Calculated properties

ordered HfSe0.25S1.75 [P3m1, #156] was studied in SevenNet-l3i5+D3(BJ) (machine-learned potential), where its shear modulus (Hill average) equals 27.01 GPa, its Young's modulus (Hill average) equals 66.63 GPa, its highest zone-centre vibration of the computed cell equals 333.3 cm⁻¹ and its energy of mixing from HfS2 and HfSe2 in the P-3m1 structure equals 2.625 meV/atom.

Within DFT-r2SCAN, Ge_Si (next to 2 Si and 4 Ti) in ordered Zr0.25Ti0.75Si2 [Amm2, #38] (4.17% Ge-doped) is found to have a lattice constant a of 7.181 Å, a lattice constant b of 3.577 Å, a lattice constant c of 13.96 Å, a mean distance from the doped site to its 6 nearest neighbours of 2.539 Å and a change in volume per atom of 0.637 %.

Within DFT-PBE, Pb_S^0 (site 1 of 2) in BaPbS2O8 [Pmc21, #26] (24-atom simulation cell, with respect to the elemental phases) (remark: doubtful: the cell, or its vacuum, may be too small for this result) is found to have a formation energy of 7.71 eV.

Within LAK, a 2D form of CrAsS4 (remark: not the ground state) is found to have a theoretical band gap of 1.02 eV.

Pb_Al (site 5 of 8) in Al8N5P3 [P3m1, #156] (4.17% Pb-doped) was studied in DFT (LDA), where its density of states within about 0.4 eV of the Fermi level equals 0.055 states/eV per atom.

PdPt5Ge3 [Amm2, #38] was studied in DFT-PBE, where its density of states within about 0.4 eV of the Fermi level equals 0.245 states/eV per atom and its energy of mixing from Pd2Ge and Pt2Ge in the P-62m structure equals 0.225 meV/atom.

Within DFT-PBE, SnSe2 (tin(IV) selenide) [I-42d, #122] is found to have a lattice constant a of 6.300 Å and a lattice constant c of 10.46 Å.

Within HSE06@PBE, a neutral O vacancy (next to 2 Al and 1 Ta) in AlTaO4 [Pbcn] (48-atom cell) is found to have a theoretical widest gap near the Fermi level of 3.247 eV and a theoretical gap between filled and empty levels of 1.965 eV.

Within HSE06@PBE, the (001) surface of tetragonal BaO2 [I4/mmm] (6.9 Å film) is found to have a theoretical band gap of 4.23 eV.

Within DFT (LDA), the (11-20) surface of Ge3C [P3m1] (3.6 Å film) is found to have a density of states within about 0.2 eV of the Fermi level of 0.164 states/eV per atom.

Within MACE-MPA-0 (machine-learned potential), the (10-10) surface plane of ZrTa2C3 [P-3m1, #164] (5.5 Å thick layer) is found to have a surface energy of 3.42 J/m2.

Within MS2, the (11-20) surface of ZrTaCN [R3m] (4.8 Å film) is found to have a density of states within about 0.2 eV of the Fermi level of 0.470 states/eV per atom.